Q: What does r²SCAN give for YAgZnGa2 (I-4m2) (remark: metallic, and in good metals electrons carry most of the heat)?
A: The Pugh's ductility index (B/G) is 2.12, the longitudinal acoustic velocity is 4.52 km s⁻¹, the transverse sound velocity is 2.43 km s⁻¹, the Debye sound velocity v_D is 2.71 km s⁻¹, the Debye temperature is 304 K and the theoretical minimum κ_L is 0.74 W m-1 K-1.

Task: estimate the r²SCAN result for HfMo2Fe9 (R-3m) (remark: metallic, and in good metals electrons carry most of the heat).
Answer: Pugh's ductility index (B/G) 1.87, longitudinal acoustic velocity 5.86 km s⁻¹, transverse sound velocity 3.28 km s⁻¹, Debye sound velocity v_D 3.65 km s⁻¹, Debye temperature 459 K and theoretical minimum κ_L 1.2 W m-1 K-1

Task: estimate the r²SCAN result for ZnAg2MgSc4 (R-3m) (remark: metallic, and in good metals electrons carry most of the heat).
Answer: Pugh's ductility index (B/G) 2.26, longitudinal acoustic velocity 4.93 km s⁻¹, transverse sound velocity 2.60 km s⁻¹, Debye sound velocity v_D 2.91 km s⁻¹, Debye temperature 317 K and theoretical minimum κ_L 0.76 W m-1 K-1

Q: What does r²SCAN give for InPt2Np2 (P4/mbm) (remark: metallic, and in good metals electrons carry most of the heat)?
A: The Pugh's ductility index (B/G) is 2.80, the longitudinal acoustic velocity is 3.27 km s⁻¹, the transverse sound velocity is 1.61 km s⁻¹, the Debye sound velocity v_D is 1.81 km s⁻¹, the Debye temperature is 189 K and the theoretical minimum κ_L is 0.45 W m-1 K-1.

Task: estimate the r²SCAN result for AlPtNi2 (P4/mmm) (remark: metallic, and in good metals electrons carry most of the heat).
Answer: Pugh's ductility index (B/G) 2.05, longitudinal acoustic velocity 5.57 km s⁻¹, transverse sound velocity 3.03 km s⁻¹, Debye sound velocity v_D 3.38 km s⁻¹, Debye temperature 435 K and theoretical minimum κ_L 1.2 W m-1 K-1

Task: estimate the r²SCAN result for CoVNb (Amm2) (remark: metallic, and in good metals electrons carry most of the heat).
Answer: Pugh's ductility index (B/G) 2.70, longitudinal acoustic velocity 6.02 km s⁻¹, transverse sound velocity 3.00 km s⁻¹, Debye sound velocity v_D 3.36 km s⁻¹, Debye temperature 416 K and theoretical minimum κ_L 1.2 W m-1 K-1

Task: estimate the r²SCAN result for IrRhO4 (I41md) (remark: metallic, and in good metals electrons carry most of the heat).
Answer: Pugh's ductility index (B/G) 2.64, longitudinal acoustic velocity 6.67 km s⁻¹, transverse sound velocity 3.35 km s⁻¹, Debye sound velocity v_D 3.76 km s⁻¹, Debye temperature 511 K and theoretical minimum κ_L 1.6 W m-1 K-1

Q: What does r²SCAN give for Ta2MnRu (Fm-3m) (remark: metallic, and in good metals electrons carry most of the heat)?
A: The Pugh's ductility index (B/G) is 2.51, the longitudinal acoustic velocity is 5.30 km s⁻¹, the transverse sound velocity is 2.70 km s⁻¹, the Debye sound velocity v_D is 3.03 km s⁻¹, the Debye temperature is 366 K and the theoretical minimum κ_L is 0.98 W m-1 K-1.